Computed values

intermetallic Au4Ag4Sn (I4/mmm, no. 139), neutral Au vacancy, 27-atom supercell, referenced to the pure elements by DFT-PBEsol -> defect formation energy 0.68 eV
intermetallic ScPtPdZn (I-4m2, no. 119), neutral Sc vacancy, 32-atom supercell, referenced to the pure elements by DFT (r2SCAN) -> defect formation energy 3.15 eV
Ba3 In2 O4 S2 (I4/mmm, no. 139), neutral S vacancy, 33-atom supercell, referenced to the pure elements by N12 (remark: doubtful: it includes the strain energy of another functional's geometry) -> defect formation energy 2.23 eV
MgInAl (I4mm), neutral Mg-on-Al antisite, 27-atom cell, from the pure elements by r2SCAN+D3(BJ) (remark: doubtful: it includes the strain energy of another functional's geometry) -> defect formation energy -0.39 eV
Al1 As1 In2 P2 (Cm, no. 8), neutral Al vacancy (next to 1 As and 3 P), 36-atom supercell, referenced to the pure elements by revTPSS (remark: doubtful: it includes the strain energy of another functional's geometry) -> defect formation energy 3.39 eV
intermetallic ScAuGa (P-6m2, no. 187), neutral antisite Au on the Sc sublattice (site 2 of 2), 36-atom supercell, referenced to the pure elements by DFT (r2SCAN) -> defect formation energy 2.28 eV
intermetallic Au3Ag7Sn (P3m1, no. 156), neutral antisite Au on the Ag sublattice (next to 7 Ag, 2 Au and 2 Sn), 33-atom supercell, referenced to the pure elements by hybrid DFT (HSE06) (remark: doubtful: it includes the strain energy of another functional's geometry) -> defect formation energy -0.14 eV
intermetallic MoCo2Ni (I4/mmm, no. 139), neutral Mo vacancy, 32-atom supercell, referenced to the pure elements by DFT-PBEsol (remark: doubtful: the cells may differ in a second way, such as a distortion that only some of them made, so their differences needn't come from the stated change) -> defect formation energy 3.19 eV
ordered InAs0.2Sb0.8 (Cm, no. 8), neutral interstitial H, 30-atom supercell, referenced to the pure elements by hybrid DFT (HSE06) (remark: doubtful: it includes the strain energy of another functional's geometry) -> defect formation energy 1.44 eV
SnSi4 (Cm), neutral Sn-on-Si antisite (site 4 of 5), 30-atom cell, Sn-rich by hybrid DFT (HSE06) (remark: doubtful: it includes the strain energy of another functional's geometry) -> defect formation energy 0.47 eV
intermetallic Ta2V3Ni (R-3m, no. 166), neutral Ni vacancy, 24-atom supercell, referenced to the pure elements by DFT-PBEsol -> defect formation energy 3.29 eV
Ta5MoN6 (P31m), neutral Ta vacancy (6-fold site), 36-atom cell, from the pure elements by SevenNet-l3i5 (machine-learned potential) -> defect formation energy 3.79 eV
intermetallic RuPdGa2 (Fm-3m, no. 225), neutral antisite Ga on the Pd sublattice, 32-atom supercell, referenced to the pure elements by DFT (LDA) (remark: doubtful: it includes the strain energy of another functional's geometry) -> defect formation energy 2.50 eV
Mg12In3Bi (P4/mmm), neutral Mg vacancy (site 1 of 5), 32-atom cell, from the pure elements by hybrid DFT (HSE06) (remark: doubtful: it includes the strain energy of another functional's geometry) -> defect formation energy 0.87 eV
Sr2Mg3GaSn4 (P-4m2), neutral Sn vacancy (site 3 of 3), 30-atom cell, from the pure elements by DFT-PBEsol -> defect formation energy 1.08 eV
Sc3Ga2Al3P8 (scandium gallium aluminum phosphide) (Cmm2, no. 35), neutral Sc vacancy (site 2 of 2), 32-atom supercell, referenced to the pure elements by DFT (r2SCAN) (remark: doubtful: the cell, or its vacuum, may be too small for this result) -> defect formation energy 4.99 eV